DFT results

HSE06@PBE predicts that Zn3Cs2N2Te [P6/mmm, no. 191] has a theoretical smallest direct gap of 1.348 eV.

DFT (PBEsol) gives cubic CsPbCl3 [Pm-3m] (+1.6% biaxial strain in the (111) plane) a theoretical smallest direct gap of 1.771 eV.

GLLB-SC gives BaH2 [Pnma, no. 62] a theoretical smallest direct gap of 5.990 eV.

Measurements on Si (Fd-3m) find a smallest direct gap of 3.4 eV (diamond, approximate). HSE06@PBE predicts that Si-I has a theoretical smallest direct gap of 3.291 eV.

HSE06@PBE predicts that ordered Sn0.5Si0.5O2 [R-3m, no. 166] (under 2 GPa pressure) has a theoretical smallest direct gap of 4.904 eV.

HSE06 hybrid DFT gives ordered Si0.5Sn0.5 [R-3m, no. 166] a theoretical smallest direct gap of 1.125 eV.

WC predicts that Al2LuScO6 [P-3m1, no. 164] has a theoretical smallest direct gap of 3.930 eV.

DFT (PBEsol) predicts that B2NP [P-6m2] has a theoretical smallest direct gap of 0.532 eV.